| formula | symmetry | method | result |
|---|---|---|---|
| SrPdCuGa2 | P4/nmm | DFT-r2SCAN | stiffness matrix element C11 105 GPa; stiffness matrix element C12 30.2 GPa; stiffness matrix element C13 69.0 GPa; stiffness matrix element C33 99.8 GPa; stiffness matrix element C44 46.9 GPa; stiffness matrix element C66 16.7 GPa |
| YSeF (yttrium fluoroselenide) | Cmcm | DFT-r2SCAN | yttrium 4d occupation number per atom 1.4; centre of gravity of the occupied Y 4d states with respect to the top of the valence band -3.56 eV; selenium 4p occupation number per atom 4.8; centre of gravity of the occupied Se 4p states with respect to the top of the valence band -1.49 eV; fluorine 2p occupation number per atom 5.6; centre of gravity of the occupied F 2p states with respect to the top of the valence band -5.87 eV |
| wolframite-type ScNbO4 | P2/c | DFT-r2SCAN | stiffness matrix element C11 291 GPa; stiffness matrix element C12 148 GPa; stiffness matrix element C13 157 GPa; stiffness matrix element C22 241 GPa; stiffness matrix element C23 97.2 GPa; stiffness matrix element C33 309 GPa |
| SrFe2I8 | C2/m | r2SCAN+U+rVV10 | b-axis hole mass m_h,b 1.3 m0; hole eff. mass (11° from ab-plane normal) 9.3 m0; m_h at 11° to [100] 26 m0 |
| CsYCoSe3 | Cmcm | r2SCAN+rVV10 | magnetic moment 0.00 μB per atom |
| La2TiRh3As4 | P-4m2 | DFT-r2SCAN | lanthanum 5d occupation number per atom 2.2; E_F-referenced center of mass of the occupied La 5d partial DOS -2.80 eV; lanthanum 4f occupation number per atom 0.2; E_F-referenced center of mass of the occupied La 4f partial DOS -1.83 eV; titanium 3d occupation number per atom 2.9; E_F-referenced center of mass of the occupied Ti 3d partial DOS -1.85 eV |
| Fr3MoF8 | I-42m | r2SCAN+U shifted to the HSE06 gap | long-wavelength refractive index 1.65; optical dielectric constant 2.71; real part of the complex refractive index at 589 nm 1.67; long-wavelength refractive-index anisotropy 0.023; 589 nm birefringence 0.024; Abbe number V_d 51 |
| RbKBi2S4 | C2 | r2SCAN+rVV10 | average electron effective mass 0.49 m0 |
| Co2Ni5Pt2 | C2/m | DFT-r2SCAN | Co-3d N(E_F) per eV per Co atom 1.01; Ni-3d N(E_F) per eV per Ni atom 0.99; Pt-5d N(E_F) per eV per Pt atom 0.40 |
| BaLaPd8B2 | P6/mmm | DFT-r2SCAN | Ba-5d N(E_F) per eV per Ba atom 0.30; La-5d N(E_F) per eV per La atom 0.30; La-4f N(E_F) per eV per La atom 0.036; Pd-4d N(E_F) per eV per Pd atom 0.17; B-2p N(E_F) per eV per B atom 0.32 |
| CdZnS2 | Pna21 | DFT-HSE06 | calculated band gap 2.69 eV |
| HfPt3Al | C2/m | DFT-r2SCAN | imaginary part of the interband dielectric function at 3 eV 13; imaginary part of the interband dielectric function at 5 eV 12 |